Simulation summary

Formula	Symmetry	Method	E_mix (ref. BaAu2AlSn and SrAu2AlSn, both P4/nmm) [meV per atom]
ordered Ba0.75Sr0.25Au2AlSn	I4mm, no. 107	DFT (r2SCAN)	0.846